Calculated properties

- FeGaGe (Fddd, No. 70), (010) surface, 8.5 Å film: GGA-PBEsol density of states within about 0.2 eV of the Fermi level 0.678 states/eV per atom, spin polarisation near the Fermi level -33.05 %, largest spin moment on one atom 1.560 μB